{"compound": "clean (-111) face of HfO2 in the monoclinic phase", "system": "O atom (bonded to C; 2.9 Å above the adsorbate-free surface's top heavy atom; one of 2 alike) of intact adsorbed Mo(CO)6, 0.76 nm⁻² coverage", "method": "PBEsol ΔSCF on r2SCAN+rVV10 geometries", "remark": "its lab check passed, but had no case like this", "O 1s XPS peak position on a binding-energy scale zeroed at the adsorbate-free surface's vacuum level and calibrated with one measured line [eV]": 538.21, "E_B(O 1s) − E_B(substrate O 1s) [eV]": 2.56}
{"compound": "α-cristobalite SiO2 (101) with silanol number α_OH = 4.9 nm⁻² (single silanols)", "system": "O atom (in C8H21HfN2O2; bonded to C and Hf) of the adsorbed product of the step O-Hf(NEtMe)3* + glycol → O-Hf(NEtMe)2(OCH2CH2OH)* + HNEtMe (earlier: Hf(NEtMe)4 binds at O-H and loses NEtMe as HNEtMe), 0.61 nm⁻² coverage", "method": "PBEsol ΔSCF on r2SCAN+rVV10 geometries", "remark": "its lab check passed, but had no case like this; the product may have lower forms", "O 1s XPS peak position on a binding-energy scale zeroed at the adsorbate-free surface's vacuum level and calibrated with one measured line [eV]": 537.07, "E_B(O 1s) − E_B(substrate O 1s) [eV]": -0.88}
{"compound": "clean α-Al2O3(0001) surface", "system": "surface O atom (bonded to 3 Al, and to Mo of the adsorbate; level with the adsorbate-free surface's top heavy atom; one of 2 alike) beside reacted MoF6 (split into F4Mo (on Al and O) and 2 × F (on Al)), 0.73 nm⁻² coverage", "method": "r2SCAN ΔSCF on r2SCAN+rVV10 geometries", "remark": "its lab check passed, but had no case like this; other products may be lower", "O 1s XPS peak position on a binding-energy scale zeroed at the adsorbate-free surface's vacuum level and calibrated with one measured line [eV]": 536.33, "E_B(O 1s) − E_B(substrate O 1s) [eV]": 0.99, "O 1s BE shift from the substrate line (initial-state part only) [eV]": 1.43, "O 1s final-state shift vs. the substrate line [eV]": -0.44}
{"compound": "Si(100)-(2×1) slab with one OH at the same end of every dimer in a row and one H at the opposite end", "system": "O atom (in OH; bonded to H, and to Si of the surface; donating an H bond to O) of reacted H2O2 (split into 2 × OH (on Si)), 0.85 nm⁻² coverage", "method": "r2SCAN ΔSCF on r2SCAN+rVV10 geometries", "remark": "other products may be lower", "O 1s XPS peak position on a binding-energy scale zeroed at the adsorbate-free surface's vacuum level and calibrated with one measured line [eV]": 536.62}
{"compound": "(2×2)-O_fcc/Ir(111) at θ_O = 0.25", "system": "surface O atom (bonded to 3 Ir, and to Al of the adsorbate; 0.1 Å above the adsorbate-free surface's top heavy atom) beside intact adsorbed AlMe2(OiPr), 0.98 nm⁻² coverage", "method": "PBEsol ΔSCF on r2SCAN+rVV10 geometries", "remark": "its lab check passed, but had no case like this; at best metastable, as a reacted form is lower", "O 1s core-electron binding energy (CEBE) from E_F on a scale anchored to one measured line [eV]": 530.79}